Task: estimate the scalar-relativistic MP2 result for a single gas-phase pair of neutral Si and La atoms (lowest-lying state found, central collision (b = 0), energy in the centre-of-mass frame) (remark: not checked against measurements).
Answer: classical turning point at 100 eV 1.113 angstrom and classical turning point at 300 eV 0.813 angstrom

Task: estimate the PBE0-D3(BJ) result for the gas-phase reaction In(NHMe)3 → In(NHMe)2 + NHMe (remark: not checked against measurements).
Answer: bond dissociation enthalpy at 298 K 241.7 kJ mol⁻¹ and ΔS(298 K, 1 bar) for the reaction 175 J/(mol K)

Task: estimate the r2SCAN+rVV10 on rescaled rev-vdW-DF2 geometries result for Ga in place of one Si atom 3.5 Å below the Ni-terminated δ-Ni2Si(100) surface (axes b < a < c) (remark: the same calculation in rev-vdW-DF2 missed its lab check on pure metals; the clean slab may be magnetic).
Answer: ΔE for host + GaH3(g) → host with Ga in place of one Si + 3/2 H2(g) + Si(s) -0.93 eV

Q: What does r2SCAN ΔSCF on r2SCAN+rVV10 geometries give for a C atom (in C4H11OSi; bonded to 2 H, O and C) of the adsorbed product of the step O-H* + SiMe3(OEt) → O-SiMe2(OEt)* + CH4 on amorphous SiO2 surface with OH at an areal density of 4.1 nm⁻² (adsorption density 0.69 nm⁻²) (remark: its lab check passed, but had no case like this; one small patch, and a learned potential made the glass; the surface is metastable, as it has a lower form; the product may have lower forms)?
A: The BE(C 1s) relative to E_vac of the surface prior to adsorption (single-line experimental calibration) is 292.06 eV.

Task: estimate the PBEsol (partly with r2SCAN force constants) + T-matrix and Boltzmann transport result for vanadium at a substitutional site in cubic diamond (carbon) (off-centre V configuration, q = +1, n_def = 1 × 10^20 cm^-3, phonon–electron scattering omitted) (remark: the same calculation in r2SCAN missed its lab check on dopants that give free carriers; from a small supercell, whose images affect the defect strongly).
Answer: mode-averaged phonon-defect scattering rate at 4 THz with only the interatomic force constants (IFCs) perturbed 0.30 ns⁻¹, mode-averaged phonon-defect scattering rate at 6 THz with only the interatomic force constants (IFCs) perturbed 1.6 ns⁻¹, mode-averaged phonon-defect scattering rate at 8 THz with only the interatomic force constants (IFCs) perturbed 5.5 ns⁻¹, mode-averaged phonon-defect scattering rate at 12 THz with only the interatomic force constants (IFCs) perturbed 40 ns⁻¹, mode-averaged phonon-defect scattering rate at 16 THz with only the interatomic force constants (IFCs) perturbed 170 ns⁻¹ and mode-averaged phonon-defect scattering rate at 24 THz with only the interatomic force constants (IFCs) perturbed 120 ns⁻¹

Q: What does LAK ΔSCF on r2SCAN geometries give for an In atom (with a share of the trapped electrons; neighbours O at 2.16, 2.22, 2.23 and 2.26 Å; nearest metal Zn at 2.95 Å; 2.74 Å from the defect) at interstitial H (charge -1; as a hydroxyl; nearest metals In at 2.6 Å, In at 2.7 Å, In at 2.9 Å, Ga at 3.1 Å and In at 3.3 Å) in InGaZnO4 (amorphous, low density, 5.53 g/cm³) (remark: not checked against measurements; a learned potential made the glass; metals trap two of the electrons, and in HSE06 such forms are almost never as stable as charge +1; without the cell's charged background, about 0.2 eV higher per unit of positive charge)?
A: The In 3d BE shift vs. mean In BE of the defect-free film is -0.35 eV.

Q: What does B2GP-PLYP-D3(BJ)//ωB97X-D3(BJ) give for cleavage of the WCl4(OH)–Cl bond in gas-phase WCl5(OH) (remark: not checked against measurements)?
A: The bond cleavage energy at 0 K is 2.29 eV.

Task: estimate the harmonic transition-state theory on r2SCAN+rVV10//rev-vdW-DF2 result for the reaction AlH(CH3)Cl(a) → AlH(CH3)(a) + Cl(a) on Al-terminated γ-TiAl(110) (remark: the same calculation in rev-vdW-DF2 missed its lab check on barriers; the slab's lower magnetic state isn't used).
Answer: log10 of the forward rate constant in s⁻¹ at 200 °C 9.9, log10 of the forward rate constant in s⁻¹ at 300 °C 10.4, log10 of the forward rate constant in s⁻¹ at 400 °C 10.8, base-10 logarithm of the per-site reverse rate constant in s⁻¹ at 300 °C and unit coverages 11.9 and log10 of the reactive sticking probability at 300 °C 0.0

Task: estimate the HSE06 result for Y_S defect in a free-standing 2H-MoS2 monolayer (remark: not checked against measurements).
Answer: formation energy when neutral (from hcp Y and α-S) 1.17 eV

Q: What does ωB97M-V/C-PCM//B3LYP-D4 give for the wet-etch step in which HF in water breaks the Ge-Sn bond of the GeSn cluster model Ge(OH)3-SnH3 (plus 3 explicit H2O, etchant conc. 1 M, proceeding associatively) (remark: this method missed its lab check)?
A: The G(reactant complex) − G(separated reactants) at 25 °C is 23.8 kJ mol⁻¹, the Gibbs free energy of the first transition state (Ge-F bond formation) relative to the separated reactants at 25 °C is 57.2 kJ mol⁻¹, the relative Gibbs energy of intermediate 1 (adduct, 25 °C, separated reactants = 0) is 41.5 kJ mol⁻¹, the G_rel of intermediate 2 after bond scission and attachment of a new group to the center (25 °C, reference: separated reactants) is 127.2 kJ mol⁻¹, the Gibbs free energy of TS3 (H transfer) relative to the separated reactants at 25 °C is 132.6 kJ mol⁻¹ and the free energy of the product complex with respect to the isolated reactants at 25 °C is 30.0 kJ mol⁻¹.

Q: What does one-shot HSE06 on r2SCAN+rVV10 orbitals and geometries give for a free-standing (011) slab of polar orthorhombic (Pca21) HfO2 with 8 cation layers (polar c axis, 1×2 supercell, 3 OH⁻ adsorbed on the positive surface and as many H⁺ on the negative surface per 74 Å² cell) (remark: not checked against measurements; includes the effect of the field from its faces' net charge; it may have no barrier to the lower form; rough, as the bare film leaves this phase; only metastable)?
A: The H2O adsorption energy per pair of charges placed on the faces, relative to the clean slab (negative if exothermic) is -0.840 eV.

Task: estimate the r²SCAN result for Ga-site-doped GaN (P63mc, [Be]/([Be]+[Ga]) = 2.78%, N_Be = 1.2×10²¹ cm⁻³) (periodically repeated neutral dopants, lattice constants fixed at the undoped r2SCAN values, no SOC) (remark: not checked against measurements).
Answer: distance of E_F below the VB edge 0.150 eV and E_C − E_F 2.489 eV

Q: What does harmonic transition-state theory on RPBE//rev-vdW-DF2 give for Al(C2H5)I(a) → Al(C2H5)(a) + I(a) on the Al-terminated (110) face of Al3Ti?
A: The log10 of the forward rate constant in s⁻¹ at 200 °C is 11.9, the log10 of the forward rate constant in s⁻¹ at 300 °C is 12.0, the log10 of the forward rate constant in s⁻¹ at 400 °C is 12.0 and the base-10 logarithm of the per-site reverse rate constant in s⁻¹ at 300 °C and unit coverages is 11.9.

Q: What does RPBE ΔSCF on r2SCAN+rVV10 geometries give for an N atom (in C8H24N4Ta; bonded to 2 C and Ta; N-C 1.44 to 1.45 Å, N-Ta 2.03 Å) of reacted Ta(NMe2)5 (split into C8H24N4Ta (on Si and Ti) and C2H6N (on Ti)) on bare, unpassivated (001) surface of the C54 polymorph of TiSi2 (adsorption density 0.64 nm⁻²) (remark: not checked against measurements; the thin slab distorts; the surface is metastable, as it has a lower form; other products may be lower)?
A: The N 1s binding energy shift relative to the average over inequivalent N atoms bonded to 2 C and Ta in gas-phase Ta(NMe2)5, with the work function of the adsorbate-free surface added is -1.07 eV.

Q: What does HSE06 give for the Si-vacancy pair (Si_Ga–v_Ga) in alpha-gallium nitride (charge -1, spin 1/2, about C1 symmetry, nucleus: Ga with 4 N at 1.92 to 1.96 Å, 1.92 Å from the atom with the most spin, the lower in isotropic coupling's size of 2 such)?
A: The e²qQ/h for ⁶⁹Ga is 14.4 MHz, the quadrupolar asymmetry parameter η_Q is 0.22, the integrated spin magnetization in the atom's Voronoi volume is -0.005 electrons, the net s-electron spin within the atom's projector augmented-wave sphere is -0.006 electrons, the p-projected spin magnetization within the atom's PAW sphere is -0.012 electrons and the d-projected spin magnetization within the atom's PAW sphere is 0.009 electrons.

Q: What does PBE0-D3(BJ) on r2SCAN+rVV10 geometries give for the reaction P-O + NH3 → P-NH2 + H-O of one molecule with one P-O bond in P2O5-SiO2 glass with an atomic ratio Si:P of 8:1 (model composition Si32P4O74) (at a single typical bond 1.56 Å long, where the attacked phosphorus has 4 P–O bonds and the leaving oxygen has 1 O–P and 1 O–Si bonds 143° apart) (remark: the same calculation in r2SCAN+rVV10 missed its lab check on reaction energies; the glass is a bond-switching model)?
A: The energy of the product minus that of the free molecule plus the empty glass is 0.01 eV.

Q: What does a mean-field microkinetic model on r2SCAN+rVV10//rev-vdW-DF2 (worse than guessing on published processes) give for the thermal ALD process for CoSi with Co2(CO)8 as the first precursor and Si2H6 as the second reactant on Co- and Si-co-terminated CoSi(100) (doses: 10 Pa for 2 s then 100 Pa for 10 s, with 5 s purges) (remark: this model missed its lab check; growth from the precursor alone may be false; the model has no sink for the precursor's carbon, so any that stays limits growth; the slab's lower magnetic state isn't used; unlimited, CVD-like growth from an endless supply of gas, off the film's composition, with solid C favoured)?
A: The net Co gain per ALD cycle at a substrate temperature of 200 °C is 5.1 atoms/nm², the net Si gain per ALD cycle at a substrate temperature of 200 °C is 10 atoms/nm², the net Co gain per ALD cycle at a substrate temperature of 300 °C is 2700 atoms/nm², the net Si gain per ALD cycle at a substrate temperature of 300 °C is 5400 atoms/nm², the net Co gain per ALD cycle at a substrate temperature of 400 °C is 160000 atoms/nm² and the net Si gain per ALD cycle at a substrate temperature of 400 °C is 310000 atoms/nm².

Task: estimate the rev-vdW-DF2//r2SCAN+rVV10 result for the reaction [C4H9O3P]H* + Hf(NMe2)4 → [C4H9O3P]Hf(NMe2)3* + HNMe2 (Hf(NMe2)4 = tetrakis(dimethylamido)hafnium) at a full inhibitor layer of butylphosphonic acid (bound by BuPO3H2 + OH* → PC4H10O3* + H2O; 5.6 per nm²) on Cu2O(100) with a bridging OH density of 5.6 nm⁻², as a model of the native oxide on Cu (in-plane cell area 1.43 nm²) (remark: not checked against measurements; from a constrained structure, not a true saddle).
Answer: transition-state energy relative to the separated reactants 5.21 eV and surface reaction barrier starting from the adsorbed state 5.70 eV

Task: estimate the r2SCAN+rVV10 result for baddeleyite-type (P21/c) ZrO2 with Sn substituting 3.12% of the cations and uncompensated vacancies on 3.12% of the O sites (zero external stress, random alloy modelled by one Zr31SnO62 SQS) (remark: not checked against measurements).
Answer: calculated VBM–CBM gap (counting any defect levels) 1.82 eV

Q: What does PBEsol on r2SCAN+rVV10 geometries give for Sc_Al + Sc_Al defect pair at the 180° domain wall parallel to (10-10) in hexagonal wurtzite AlN (zigzag-type IDB*, q = 0, defect coordinates (0.333, 0.667, 0) and (-0.667, -0.333, 0) referred to the non-polar parent structure, defect coverage of one per 185 Å² of wall, planar wall displacement) (remark: not checked against measurements)?
A: The maximum cumulative energy rise as the domain wall passes the defect, easier direction is 5.677 eV, the overall DW propagation barrier across the defect site (harder direction) is 5.678 eV and the energy barrier for moving the defect-free domain wall over the same wall area is 5.594 eV.

Task: estimate the LDA result for rutile TiO2 with 4 Al_Ti and 2 V_O per 16-f.u. cell (most stable configuration found, fully relaxed, C2/m symmetry, ideal rutile axes, a ≤ b) (remark: the same calculation in PBEsol on the r2SCAN+rVV10 structure missed its lab check).
Answer: aa component of the electronic dielectric tensor 5.23, clamped-ion permittivity along the b axis 5.19 and optical dielectric constant along the c axis 6.48

Task: estimate the optB88-vdW//rev-vdW-DF2 result for the reaction CH3OH* → CH3O* + H* on Al/Sc-terminated Al3Sc(111) (remark: not checked against measurements).
Answer: Δ_rE for separately adsorbed species -1.36 eV

Task: estimate the rev-vdW-DF2 result for SiHOC(CH3)(CHC(CH3)(O)) adsorbed on Si-terminated CoSi2(111).
Answer: closest O(ads)–Si(surf) contact 1.73 angstrom, closest C(ads)–Co(surf) contact 2.26 angstrom, closest C(ads)–Si(surf) contact 1.94 angstrom, closest Si(ads)–Co(surf) contact 2.21 angstrom, shortest silicon-silicon bond from adsorbate to surface 2.50 angstrom and largest C-C bond length inside the adsorbate 1.52 angstrom

Q: What does r2SCAN-D4/SMD//B3LYP-D4 give for the aqueous cleavage of the Zn-O bond of Zn(OH)(H2O)2-OSn(OH)3 (a cluster model of an oxide of In, Ga, Zn or Sn, such as IGZO or ITO) by H3PO4 (3 further explicit waters, etchant at 1 mol/L, a path on which the metal first binds the new group) (remark: this method missed its lab check; includes the metal's uptake of water; the metal may hold too few waters; forms with a further bridge, which can be much lower, were left out)?
A: The G(reactant complex) − G(separated reactants) at 25 °C is -123.0 kJ mol⁻¹, the Gibbs free energy of the first transition state (Zn-O bond formation) relative to the separated reactants at 25 °C is -113.4 kJ mol⁻¹, the G(intermediate) − G(separated reactants) at 25 °C (bond intact, new non-aqua ligand on the metal) is -125.7 kJ mol⁻¹, the free energy of the second transition state (Zn–O bond breaking) relative to the isolated reactants at 25 °C is -112.8 kJ mol⁻¹ and the free energy of the product complex with respect to the isolated reactants at 25 °C is -118.2 kJ mol⁻¹.